- WMoS3Se (space group Cm), -1.5% biaxial strain in the (100) plane: PET-OMat-S+D3(BJ) (machine-learned potential) energy difference ΔE with respect to the unstrained lattice 6.230 meV/atom, half-trace of the in-plane stress tensor (compression negative) -3.854 GPa
- orthorhombic TaSr2ScO6 (space group Pmm2, orthorhombic), uniaxially strained by +1.5% along [100]: PBE energy difference ΔE with respect to the unstrained lattice 2.567 meV/atom, uniaxial stress (tension positive) 4.099 GPa
- wurtzite-derived zinc silicon nitride, uniaxially strained by -1.5% along [010]: PBE energy difference ΔE with respect to the unstrained lattice 2.171 meV/atom, uniaxial stress (tension positive) -4.312 GPa
- monoclinic Al4ScYN6 (space group Cm, monoclinic), (001)-plane biaxial strain: +1.5%: PET-MAD-S 1.6 (machine-learned potential) energy difference ΔE with respect to the unstrained lattice 3.924 meV/atom, half-trace of the in-plane stress tensor (compression negative) 4.091 GPa
- hexagonal Mo3WSe8 (space group P-6m2, hexagonal), shear strain of +1.5% between the [0001] and [11-20] directions: GFN1-xTB (tight binding) energy difference ΔE with respect to the unstrained lattice 0.105 meV/atom, τ 0.122 GPa
- alpha-MgCl2 (space group R-3m), +2.4% biaxial strain in the (0001) plane, other dimensions held: PBE+D3(BJ) energy difference ΔE with respect to the unstrained lattice 6.678 meV/atom, half-trace of the in-plane stress tensor (compression negative) 1.966 GPa
- tetragonal potassium acid fluoride (KHF2) (space group I4/mcm, tetragonal), (110)-plane biaxial strain: +2.4%: PBE energy difference ΔE with respect to the unstrained lattice 2.908 meV/atom, half-trace of the in-plane stress tensor (compression negative) 1.321 GPa
- beta-Cr2N (space group P-31m), +0.75% biaxial strain in the (0001) plane: PET-OMAD-S (machine-learned potential) energy difference ΔE with respect to the unstrained lattice 0.983 meV/atom, half-trace of the in-plane stress tensor (compression negative) 2.196 GPa
- hexagonal Pd6AlBBi (space group P-6, hexagonal), uniaxially strained by -1.2% along [0001]: PET-OMat-S (machine-learned potential) energy difference ΔE with respect to the unstrained lattice 0.487 meV/atom, uniaxial stress (tension positive) -0.868 GPa
- trigonal Cd5MgSe3Te3 (space group P3m1, trigonal), uniaxially strained by +0.5% along [0001]: PBEsol energy difference ΔE with respect to the unstrained lattice 0.103 meV/atom, uniaxial stress (tension positive) 0.264 GPa
- tetragonal Al2PAs (space group P-4m2, tetragonal), (001)-plane biaxial strain: -1.2%: PET-MAD-S 1.6 (machine-learned potential) energy difference ΔE with respect to the unstrained lattice 2.184 meV/atom, half-trace of the in-plane stress tensor (compression negative) -1.395 GPa
- trigonal Zn2CdMgS4 (space group P3m1, trigonal), uniaxially strained by -3% along [0001]: PET-OMAD-S (machine-learned potential) energy difference ΔE with respect to the unstrained lattice 5.320 meV/atom, uniaxial stress (tension positive) -2.631 GPa